First-principles data

ordered MgP0.5Sb1.5 in Cmc21 | DFT (LDA) (remark: doubtful: the gap is so narrow that the bands may be crossed or inverted) | theoretical minimum direct band gap: 0.309 eV
Sc3RuIr2Al3 in P-62m, -1.2% uniaxial strain along [0001] | DFT-PBEsol (remark: doubtful) | density of states within about 0.2 eV of the Fermi energy: 0.778 states/eV per atom
KB2BiO6 in R-3 | DFT-r2SCAN | volume: 13 Å3/atom
Al2SnS4 in Cmcm | MACE-MPA-0 (machine-learned potential) | heat of formation: -0.8 eV/atom